Calculated properties

YGe3 (010)/NaCl (100), lattice match 2 by r2SCAN+rVV10 → shortest distance across 2.98 Å, interface dipole 1.43 eV
KBr (100)/Si (111) by r2SCAN+rVV10 → shortest distance across 2.45 Å
ZrS (001)/AlN (10-10) by r2SCAN+rVV10 → shortest distance across 2.13 Å, interface dipole -0.278 eV
Ag (111)/MgTe (10-10) by r2SCAN+rVV10 → shortest distance across 2.68 Å, interface dipole -0.207 eV